Computed values

HSE06 on r2SCAN geometries gives an O atom (bonded to 2 Ga and 1 Zn; 3.49 Å from the defect) at interstitial H (charge +1; as a hydroxyl; nearest metals In at 2.3 Å, Zn at 2.4 Å, Zn at 2.4 Å, Ga at 2.7 Å and In at 2.8 Å) in a-InGaZnO4 (cooling rate 3 K/ps) (remark: such values missed their lab check; a learned potential made the glass; includes a lasting rearrangement of the glass) a quadrupole coupling C_Q of ¹⁷O of 4.83 MHz.